- hexagonal GaN(11-20)/rhombohedral MnTiO3(01-12): r²SCAN+rVV10 with HSE06 band edges VBO (GaN − MnTiO3) -0.170 eV, CBO (GaN − MnTiO3) -0.326 eV
- α-NdB3O6(10-1)/cubic SrTiO3(100): r²SCAN+rVV10 with HSE06 band edges (remark: 4f levels left out) VBO (NdB3O6 − SrTiO3) -0.723 eV, CBO (NdB3O6 − SrTiO3) 3.39 eV
- cubic SrO(100)/rock-salt KF(100), coincidence cell 2: r²SCAN+rVV10 with HSE06 band edges VBO (SrO − KF) 3.51 eV, CBO (SrO − KF) -0.117 eV
- trigonal CaMg2As2(10-11)/orthorhombic SnS(100): r²SCAN+rVV10 with HSE06 band edges VBO (CaMg2As2 − SnS) 0.292 eV, CBO (CaMg2As2 − SnS) 0.905 eV
- I-42d AgAlSe2(101) on P-4m2 AlInAs2(100) [zincblende (110)]: r²SCAN+rVV10 with HSE06 band edges VBO (AgAlSe2 − AlInAs2) -0.659 eV, CBO (AgAlSe2 − AlInAs2) 0.256 eV
- cubic Li2Se(110)/stannite Cu2CdGeTe4(110), coincidence cell 2: r²SCAN+rVV10 with HSE06 band edges VBO (Li2Se − Cu2CdGeTe4) -0.808 eV, CBO (Li2Se − Cu2CdGeTe4) 2.34 eV
- rhombohedral IrF3(10-11)/HfO2(001) (Pbca), coincidence cell 2: r²SCAN+rVV10 with HSE06 band edges VBO (IrF3 − HfO2) 3.05 eV, CBO (IrF3 − HfO2) 0.274 eV
- orthorhombic InOF(100)/rhombohedral CaCO3(10-14): r²SCAN+rVV10 with HSE06 band edges VBO (InOF − CaCO3) -1.31 eV, CBO (InOF − CaCO3) -5.30 eV
- cubic TiCoSb(110)/cubic BaSnO3(110), coincidence cell 3: r²SCAN+rVV10 with HSE06 band edges VBO (TiCoSb − BaSnO3) 2.81 eV, CBO (TiCoSb − BaSnO3) 1.62 eV
- TiO2(112) (I4_1/amd)/orthorhombic Ag2O3(010), coincidence cell 2: r²SCAN+rVV10 with HSE06 band edges VBO (TiO2 − Ag2O3) -0.512 eV, CBO (TiO2 − Ag2O3) 1.38 eV
- monoclinic SrGeO3(10-1)/monoclinic Ta2O5(111): r²SCAN+rVV10 with HSE06 band edges VBO (SrGeO3 − Ta2O5) -0.597 eV, CBO (SrGeO3 − Ta2O5) -0.0151 eV
- P21/c BaO2H2(10-1) on P63mc PbI2(0001) [4H polytype]: r²SCAN+rVV10 with HSE06 band edges VBO (BaO2H2 − PbI2) -1.33 eV, CBO (BaO2H2 − PbI2) 2.95 eV
- I4/mmm Bi2O2Se(101) on R-3m RbYS2(11-20): r²SCAN+rVV10 with HSE06 band edges VBO (Bi2O2Se − RbYS2) 0.272 eV, CBO (Bi2O2Se − RbYS2) -2.00 eV
- rhombohedral Fe2O3(10-11)/rock-salt TmN(100): r²SCAN+rVV10 with HSE06 band edges (remark: 4f levels left out) VBO (Fe2O3 − TmN) -2.21 eV, CBO (Fe2O3 − TmN) 0.299 eV
- P-3m1 HfS2(0001) on Ia-3 Dy2O3(110): r²SCAN+rVV10 with HSE06 band edges (remark: 4f levels left out) VBO (HfS2 − Dy2O3) -0.110 eV, CBO (HfS2 − Dy2O3) -3.76 eV
- hexagonal MgTe(11-20)/cubic Si(100): r²SCAN+rVV10 with HSE06 band edges VBO (MgTe − Si) -1.41 eV, CBO (MgTe − Si) 0.591 eV
- cubic Si(110)/cubic K2O(110), coincidence cell 3: r²SCAN+rVV10 with HSE06 band edges VBO (Si − K2O) 2.32 eV, CBO (Si − K2O) 0.219 eV
- R-3m CdCN2(01-12) on P-3m1 Ge2As2Te5(0001): r²SCAN+rVV10 with HSE06 band edges VBO (CdCN2 − Ge2As2Te5) -0.715 eV, CBO (CdCN2 − Ge2As2Te5) 2.43 eV
- trigonal ZrS2(0001)/trigonal MgO2H2(0001): r²SCAN+rVV10 with HSE06 band edges VBO (ZrS2 − MgO2H2) -0.272 eV, CBO (ZrS2 − MgO2H2) -5.14 eV
- Pnna GeAsSe(001) on I41/a ZrGeO4(001): r²SCAN+rVV10 with HSE06 band edges VBO (GeAsSe − ZrGeO4) 2.38 eV, CBO (GeAsSe − ZrGeO4) -1.16 eV
- ε-GaSe(0001)/rhombohedral Al2O3(0001): r²SCAN+rVV10 with HSE06 band edges VBO (GaSe − Al2O3) 1.78 eV, CBO (GaSe − Al2O3) -4.64 eV
- tetragonal AgAlSe2(103)/hexagonal MoTe2(0001), coincidence cell 2: r²SCAN+rVV10 with HSE06 band edges VBO (AgAlSe2 − MoTe2) -1.06 eV, CBO (AgAlSe2 − MoTe2) 0.0455 eV
- monoclinic V2Se9(110)/orthorhombic Sb2S3(100): r²SCAN+rVV10 with HSE06 band edges VBO (V2Se9 − Sb2S3) 0.474 eV, CBO (V2Se9 − Sb2S3) 0.223 eV
- rhombohedral KHoS2(10-14)/tetragonal AgInSe2(110): r²SCAN+rVV10 with HSE06 band edges (remark: 4f levels left out) VBO (KHoS2 − AgInSe2) -1.06 eV, CBO (KHoS2 − AgInSe2) 1.24 eV